Simulation summary

1. Hg4Zn2S3Te3 [P3m1]: GGA-PBEsol elastic constant C44 13.97 GPa, Poisson's ratio (Hill average) 0.353, longitudinal speed of sound in a polycrystal 3.259 km/s, transverse speed of sound in a polycrystal 1.554 km/s, elastic Debye temperature 172.0 K
2. ZnAl2SnO6 [R3], R3 configuration, 23% heteroatomic pairs: rigid-ion Morse (force field) energy relative to the R3 order with 100% unlike pairs 35.66 meV/atom
3. Mg3Sn2ZnO6 [P4mm], at 6 GPa: rev-vdW-DF2 volume 13.6 Å³ per atom
4. GdNbO4 (gadolinium orthoniobate) [C2/c], (001) in-plane biaxial strain of +1%: r²SCAN volume 12.8 Å³ per atom
5. ScTiFe2C [P4/mmm]: HSE03 theoretical band gap 0.00 eV
6. Sr2TiPtO6 [Fm-3m]: r²SCAN onset of strong absorption (10 per μm) 2.803 eV, refractive index at 589 nm 2.801, extinction coefficient at 589 nm 0.063, refractive index at 193 nm 1.716, extinction coefficient at 193 nm 1.337
7. V2ZrCo3 [P4/mmm]: MACE-MPA-0 (machine-learned potential) bulk modulus 148 GPa
8. zincblende cadmium(II) selenide [F-43m]: SCAN+rVV10 energy relative to the NiAs type structure -117.4 meV/atom